Calculated properties

formula & symmetry & case & theory & remark & result \\
\hline
CsRb$_2$Au$_3$As$_2$ & R$\bar{3}$m & neutral As vacancy, 32 atoms per supercell & DFT (PBEsol) & doubtful & calculated widest DOS gap near the Fermi level E$_F$ 1.043 eV \\
YNi2In & R-3m & - & DFT (PBEsol) & without LO-TO splitting & highest-frequency Γ mode without LO–TO splitting 216 cm-1 \\